{"compound": "diniobium nitride", "space_group": "P-31m, trigonal", "system": "dissolved Pt, rich limits set by the pure elements or spontaneous vacancies, ignoring other compounds", "method": "r²SCAN", "remark": "this method missed its lab check", "Nb-rich equilibrium activation enthalpy of diffusion via V_Nb, with its most stable site as the zero of energy [eV]": 5.78, "N-rich equilibrium activation enthalpy of diffusion via V_Nb, with its most stable site as the zero of energy [eV]": 4.20}
{"compound": "niobium disilicide", "space_group": "P6222, hexagonal", "system": "dissolved Fe, rich limits set by the pure elements or spontaneous vacancies, ignoring other compounds", "method": "RPBE on r²SCAN geometries", "remark": "the same calculation in r2SCAN missed its lab check; this route is in doubt", "Nb-rich equilibrium activation enthalpy of diffusion via V_Nb, with its most stable site as the zero of energy [eV]": 9.17, "Si-rich equilibrium activation enthalpy of diffusion via V_Nb, with its most stable site as the zero of energy [eV]": 6.33}
{"compound": "niobium nitride", "space_group": "P-6m2, hexagonal", "system": "dissolved Ca, rich limits set by the pure elements or spontaneous vacancies, ignoring other compounds", "method": "optB86b-vdW on r²SCAN geometries", "remark": "the same calculation in r2SCAN missed its lab check; a structure wasn't relaxed in its final electronic state; this route is in doubt", "Nb-rich equilibrium activation enthalpy of diffusion via V_Nb, with its most stable site as the zero of energy [eV]": 6.07, "N-rich equilibrium activation enthalpy of diffusion via V_Nb, with its most stable site as the zero of energy [eV]": 3.40}
{"compound": "Nb4N3", "space_group": "I4/mmm", "system": "dissolved Au, rich limits set by the pure elements or spontaneous vacancies, ignoring other compounds", "method": "optB86b-vdW on r²SCAN geometries", "remark": "the same calculation in r2SCAN missed its lab check; this route is in doubt", "Nb-rich equilibrium activation enthalpy of diffusion via V_Nb, with its most stable site as the zero of energy [eV]": 5.10, "N-rich equilibrium activation enthalpy of diffusion via V_Nb, with its most stable site as the zero of energy [eV]": 3.09}